DFT results

Ba₃MnMo₂O₉ (C2) was studied in r²SCAN+U, where its electron mass (along b) equals 0.66 m_e and its electron mass (at 19° from [101]) equals 0.73 m_e. Within r²SCAN, La₂W₂O₇(TeO₃)₂ (P1̄) is found to have an electrons per atom (filled shells, Te 5s) of 1.3, a band centre from the valence band top (filled shells, Te 5s) of -7.76 eV, an electrons per atom (filled shells, Te 5p) of 1.9, a band centre from the valence band top (filled shells, Te 5p) of -3.85 eV, an electrons per atom (filled shells, O 2p) of 4.8 and a band centre from the valence band top (filled shells, O 2p) of -2.32 eV. Zn₅In (C2/m) was studied in r²SCAN, where its mean Bader charge (Zn) equals -0.01 e and its mean Bader charge (In) equals 0.07 e. TlVO₃ (Pbcm) was studied in r²SCAN, where its hydrostatic bulk modulus equals 34.3 GPa. Within r²SCAN+rVV10 shifted to the HSE06 gap, C₅H₅AgClN₅O₄ (P1̄) is found to have a refractive index at 589 nm (at 55° from b) of 1.59, a refractive index at 589 nm (at 10° from c) of 1.93 and a refractive index at 589 nm (at 33° from a) of 2.00. Sc₃SeS₂ (Immm) was studied in r²SCAN, where its width of hyperbolic range equals 0.00 eV and its mean interband ε2 from 800 to 2500 nm equals 20. Within r²SCAN, ordered Rb₀.₆Li₀.₄F (I4/mmm) is found to have an electron effective mass of 0.58 m_e. Cs₂CaYbP₂ (P4̄m2) was studied in r²SCAN+rVV10, where its absorption of a small sphere in water (400 to 700 nm) equals 3.4 μm²/μm³ and its absorption of a small sphere in water (700 to 1350 nm) equals 3.2 μm²/μm³.